DFT results

Q: What does rev-vdW-DF2 give for Zr(CH3O)(MeCp)2(CH2) adsorbed on Al-terminated D023-ZrAl3(110)?
A: The C-O bond length within the adsorbate is 1.43 Å.